Calculated properties

Crystal, Space group, Theory, Remark, Result
CaCu₂SiSe₄, #121, PBEsol+U+D4, -, bulk modulus B0 48 GPa
Sr₂Cu₃AgTe₄, #21, GGA-PBEsol, -, ΔHf -0.6 eV per atom
Sr2YFeO6, Fm-3m, HSEsol, not the ground state, cell volume per atom 13 A^3/atom
LiBaP, #129, r²SCAN, -, hole effective mass (harmonic mean over directions) 0.289 m_0
ordered Si₀.₁Ge₀.₉, #119, GFN1-xTB (tight binding), without LO-TO splitting, ω_max(Γ) 313 1/cm
RuRhGa₂, #225, LAK, doubtful, Fermi velocity averaged over the Fermi surface 8.660 10⁵ m/s
BaSrBi₂O₂Se₃, #8, MACE-MPA-0 (machine-learned potential), without LO-TO splitting, ω_max(Γ) 545 1/cm
La₄SnSe₃, #139, rev-vdW-DF2, -, ΔHf -1.7 eV per atom